Simulation summary

crystal; system; method; remark; nuclear quadrupole coupling constant C_Q of ¹⁷O [MHz]; asymmetry ηQ of the quadrupole coupling tensor
a-InGaZnO4 at a low density of 5.24 g/cm³; "O atom (neighbours Ga at 1.93 Å (which has 4 O), Ga at 1.96 Å (4 O), Zn at 2.14 Å (4 O), In at 2.41 Å (5 O); 3.15 Å from the defect) at an O vacancy holding two H (charge 0; as two H on metals; the missing O was bonded to 2 In and 2 Zn; nearest metals Zn at 2.1 Å, In at 2.2 Å, Zn at 2.6 Å, In at 3.2 Å and Ga at 3.4 Å)"; LAK on r2SCAN geometries; "such values missed their lab check; a learned potential made the glass; includes a lasting rearrangement of the glass"; -2.55; 0.71